Simulation summary

Q: What does r²SCAN give for Cr migration by the interstitial mechanism in W2C (P-31m)?
A: The Bader charge on Cr in the most stable configuration is 0.57 e, the μ(Cr) in the lowest-energy state is 0 μ_B, the ΔV_rel (ground state) is 11.1 Å³, the shortest Cr–C interatomic distance in the most stable configuration is 2.13 Å and the shortest Cr–W interatomic distance in the most stable configuration is 2.27 Å.

Task: estimate the r²SCAN result for interstitial Cr in NbN (P-6m2).
Answer: Cr Bader charge 0.23 e, atomic magnetic moment of chromium 0 μ_B, defect relaxation volume 16.7 Å³ and minimum Cr-N distance 1.71 Å